At the PBEsol level, Ag₂Li₂MoO₄ [C2/m] (on the lattice of Na2Li2MoO4) shows an average nearest-neighbor distance of 2.054 Å and an average distance from the Ag site to its 5 nearest neighbors of 2.619 Å.

According to r2SCAN, MgTaBi [P4/nmm] (on the lattice of MgHfBi) has an average nearest-neighbor distance of 3.070 Å and an average distance from the Ta site to its 12 nearest neighbors of 3.072 Å.

According to PBEsol, Cu4Al [R-3m] (+3.6% shear strain between [0001] and [11-20]) has an average nearest-neighbor distance of 2.493 Å, a min. Cu–1NN distance of 2.477 Å and a longest Cu–neighbour distance in the first coordination sphere of 2.613 Å.

According to r2SCAN, Pb₄SSe₂Te [C2/m] (+1.5% biaxial strain in the (001) plane, other dimensions held) has an average nearest-neighbor distance of 3.097 Å, a min. S–1NN distance of 3.071 Å and a longest S–neighbour distance in the first coordination sphere of 3.081 Å.

At the HSE06 level, Li2TlGaSe4 [I-42m] (+4.5% shear strain between [001] and [110]) shows an average nearest-neighbor distance of 2.471 Å, a min. Ga–1NN distance of 2.411 Å and a longest Ga–neighbour distance in the first coordination sphere of 2.429 Å.

According to HSE06, BaHfSb2O8 [C2/m] (on the lattice of BaHfAs2O8) has an average nearest-neighbor distance of 1.942 Å and an average distance from the Sb site to its 4 nearest neighbors of 1.863 Å.

At the PBEsol level, ScOs₂ [Fd-3m] (on the lattice of NpOs2) shows an average nearest-neighbor distance of 2.782 Å and an average distance from the Sc site to its 16 nearest neighbors of 3.119 Å.

At the PBEsol level, Ga5NAs3Sb [Cm] (on the lattice of In5NAs3Sb) (remark: doubtful: a control may not isolate what it is meant to, or may not be quite as described) shows an average nearest-neighbor distance of 2.430 Å and a mean first-shell distance at the Ga site of 2.601 Å.

According to PBEsol, CoNi₅ [C2/m] (+2% biaxial strain in the (001) plane, other dimensions held) has an average nearest-neighbor distance of 2.461 Å, a min. Ni–1NN distance of 2.461 Å and a longest Ni–neighbour distance in the first coordination sphere of 2.505 Å.

According to r2SCAN, TiSe [Pnma] (+1.6% uniaxial strain along [001], other dimensions held) has an average nearest-neighbor distance of 2.543 Å, a min. Se–1NN distance of 2.543 Å and a longest Se–neighbour distance in the first coordination sphere of 2.837 Å.

According to PBEsol, Pb₂MgSnTe₄ [R3m] (on the lattice of Pb2CdSnTe4) has an average nearest-neighbor distance of 3.112 Å and an average distance from the Mg site to its 6 nearest neighbors of 3.016 Å.

At the rev-vdW-DF2 level, C₂N₂S₂ [P2₁2₁2₁] (on the lattice of C2N2Se2) shows an average nearest-neighbor distance of 1.343 Å and a mean first-shell distance at the S site of 1.687 Å.